First-principles data

the gas-phase dissociation Co(CO)2(NO)(thf)⁺ → Co(CO)(NO)(thf)⁺ + CO (thf: tetrahydrofuran) was studied in ωB97M-V//ωB97X-D3(BJ) (remark: not checked against measurements; far from the other functionals; spin-contaminated), where its ΔE_diss(0 K) equals 0.86 eV.